crystal; space group; case; functional; result; observed
Zr2RuRh; Fm-3m; -; DFT (LDA); minimum optical phonon frequency ω_min at the Γ point (imaginary modes negative) 141.1 cm⁻¹; -
GeSi3; P-4m2; +1.5% biaxial strain in the (001) plane; DFT-PBEsol; "minimum optical phonon frequency ω_min at the Γ point (imaginary modes negative) 117.6 cm⁻¹; average κL at 300 K 68.88 W/(m K); κL perpendicular to c at 300 K 74.24 W/(m K); direction-averaged lattice contribution to the thermal conductivity at 300 K with every element isotopically pure 75.94 W/(m K)"; Si0.75Ge0.25 (alloy, amorphous): thermal conductivity = 0.76 W/(m K) (298 K, sputtered film, out-of-plane), thermal conductivity = 0.76 W/(m K) (298 K, cross-plane, sputtered film)
Ge3S2Se; P4/mmm; -; SevenNet-l3i5 (machine-learned potential); minimum optical phonon frequency ω_min at the Γ point (imaginary modes negative) -147.5 cm⁻¹; -
4H hexagonal silver; -; -1.2% uniaxial strain along [11-20]; EAM (force field); minimum optical phonon frequency ω_min at the Γ point (imaginary modes negative) 52.52 cm⁻¹; -